DFT results

| Formula | Case | Functional | Remark | Result |
|---|---|---|---|---|
| amorphous SiO2 with 4.1 OH/nm² | reaction O-H* + MoCp2H2 → O-MoH(C5H5)2* + H2 (MoCp2H2 = bis(cyclopentadienyl)dihydridomolybdenum) at a full inhibitor layer of (dimethylamino)trimethylsilane (bound by SiMe3(NMe2) + H* → SiC3H9* + C2H7N; 2.8 per nm²), less one molecule per cell,, 1.45 nm² cell, gas at 10 Pa | transition-state theory on ωB97M-V//r2SCAN+rVV10 | not checked against measurements; a spectator ligand has slipped on or left its metal; one patch of a glass that a learned potential made; the slab has a lower form; with estimated vibrations | Arrhenius activation energy of the reaction from the adsorbed state (250 °C) 2.61 eV; log10 of the rate constant of the reaction from the adsorbed state in s⁻¹ (250 °C) -12.4; log10 of the reverse rate constant in s⁻¹ (250 °C) -7.3; log10 of the reaction probability per collision (250 °C) -22.9 |
| clean Ru(0001) | reaction [CH3O3S]* + Ru(tmm)(CO)3 → [CH3O3S]Ru(tmm)(CO)2* + CO (Ru(tmm)(CO)3 = tricarbonyl(trimethylenemethane)ruthenium) at a full inhibitor layer of methanesulfonic acid (bound by MeSO3H → CH3SO3* + ½ H2; 5.7 per nm²), less one molecule per cell,, 1.57 nm² cell, gas at 10 Pa | transition-state theory on r2SCAN+rVV10 | not checked against measurements; with estimated vibrations | Arrhenius activation energy of the reaction from the adsorbed state (250 °C) 1.47 eV; log10 of the prefactor of the reaction from the adsorbed state in s⁻¹ (250 °C) 12.5; log10 of the rate constant of the reaction from the adsorbed state in s⁻¹ (250 °C) -1.7; log10 of the reverse rate constant in s⁻¹ (250 °C) 7.3; Arrhenius activation energy of desorption of the gaseous product (250 °C) 0.44 eV; log10 of the prefactor of desorption of the gaseous product in s⁻¹ (250 °C) 14.6 |
| β-Si3N4(0001) surface terminated with 6.0 OH nm⁻² and 6.0 NH nm⁻² | reaction O-H* + Ru(EtCp)2 → O-Ru(EtCp)* + EtCpH (Ru(EtCp)2 = bis(ethylcyclopentadienyl)ruthenium) at a full inhibitor layer of bis(dimethylamino)dimethylsilane (bound by SiMe2(NMe2)2 + H* → SiC4H12N* + C2H7N; 2.0 per nm²), less one molecule per cell,, 1.50 nm² cell, gas at 10 Pa | transition-state theory on optB88-vdW//r2SCAN+rVV10 | not checked against measurements; from a constrained structure, not a true saddle; the slab has a lower form; with estimated vibrations | Arrhenius activation energy of the reaction from the adsorbed state (250 °C) 1.30 eV; log10 of the rate constant of the reaction from the adsorbed state in s⁻¹ (250 °C) 0.6; log10 of the reaction probability per collision (250 °C) -12.6 |
| amorphous Al2O3 with 7.2 OH/nm² | reaction OctPO3H2 → C8H18O3P* + H* (by O-H scission; OctPO3H2 = octylphosphonic acid), 2.22 nm² cell, gas at 10 Pa | transition-state theory on HSE06-D3(BJ)//r2SCAN+rVV10 | r2SCAN+rVV10 missed its lab check on sticking probabilities; includes a surface proton's move; one patch of a glass that a learned potential made; other bonds change too; the slab has a lower form | Arrhenius activation energy of the reaction from the adsorbed state (250 °C) 0.68 eV; log10 of the rate constant of the reaction from the adsorbed state in s⁻¹ (250 °C) 6.4; log10 of the forward rate per site in s⁻¹, ignoring the reverse reaction (250 °C) 4.2 |
| bare W(110) | reaction Hf(NMe2)4 → C8H23HfN4* + H* (by C-H scission; Hf(NMe2)4 = tetrakis(dimethylamido)hafnium) at a full inhibitor layer of benzotriazole (bound by benzotriazole → C6H5N3*; 2.0 per nm²), less one molecule per cell,, 1.48 nm² cell, gas at 10 Pa | transition-state theory on rev-vdW-DF2//r2SCAN+rVV10 | not checked against measurements; with estimated vibrations | Arrhenius activation energy of the reaction from the adsorbed state (250 °C) 0.42 eV; log10 of the rate constant of the reaction from the adsorbed state in s⁻¹ (250 °C) 9.0; log10 of the reverse rate constant in s⁻¹ (250 °C) 1.8; log10 of the reaction probability per collision (250 °C) 0.0 |
| amorphous HfO2 with 6.7 OH/nm² | reaction [C6H5S]* + HfCl4 → Cl* + [C6H5S]HfCl3 at a full inhibitor layer of benzenethiol (bound by PhSH + OH* → C6H5S* + H2O; 4.2 per nm²), 1.19 nm² cell, gas at 10 Pa | transition-state theory on rev-vdW-DF2//r2SCAN+rVV10 | not checked against measurements; one patch of a glass that a learned potential made; other bonds change too; with estimated vibrations | Arrhenius activation energy of the reaction from the adsorbed state (250 °C) 0.67 eV; log10 of the rate constant of the reaction from the adsorbed state in s⁻¹ (250 °C) 6.7; log10 of the reaction probability per collision (250 °C) -9.5 |
| clean (100) surface of TiN | reaction RuCp2 → C10H9Ru* + H* (by C-H scission, with the H going to the surface's N; RuCp2 = bis(cyclopentadienyl)ruthenium) at a full inhibitor layer of acetylacetone (enol) (bound by Hacac → C5H7O2* + ½ H2; 3.4 per nm²), 1.78 nm² cell, gas at 10 Pa | transition-state theory on optB88-vdW//r2SCAN+rVV10 | not checked against measurements; from a constrained structure, not a true saddle; with estimated vibrations | Arrhenius activation energy of the reaction from the adsorbed state (250 °C) 5.60 eV; log10 of the rate constant of the reaction from the adsorbed state in s⁻¹ (250 °C) -41.1; log10 of the reaction probability per collision (250 °C) -51.6 |